crystal, space group, functional, isochoric specific heat at 298 K [J/(g K)]
langasite-type Sr3Al3NbSi2O14, -, DFT-r2SCAN, 0.556
Li5AlS4, P2_1/m, DFT-r2SCAN, 1.12
NaHSO4, P21/c, DFT-r2SCAN, 0.878
FrClF4, C2/c, DFT-r2SCAN, 0.392
MnSeO4, Cmcm, r²SCAN+U, 0.561
Ag2CdSnSe2S2, Fmm2, r²SCAN+rVV10, 0.282
BaY2MnS5, I4/mcm, DFT-r2SCAN, 0.393
La3AgGeTe7, P63, r²SCAN+rVV10, 0.196
Sr5As2P6, C2/m, r²SCAN+rVV10, 0.384
CaTiTeO6, P312, DFT-r2SCAN, 0.526
Na2BaCoV2O8, P-3, r²SCAN+U, 0.576
Li4SeO5, C2/c, DFT-r2SCAN, 0.933